Compound & Theory & Remark & pK_a at 25 °C \\
\hline
dissociation of [Zn(NH$_{3}$)$_{3}$(H$_{2}$O)$_{3}$]²⁺ into [Zn(NH$_{3}$)$_{3}$(OH)]⁺, H⁺ and 2 H$_{2}$O in water & PBE0-D3(BJ)/SMD//B3LYP-D4 with no outer waters and a literature proton hydration energy & the same calculation in ωB97M-V/SMD missed its lab check; the method's mean absolute error on like measurements is 4.1 log units & 5.5 \\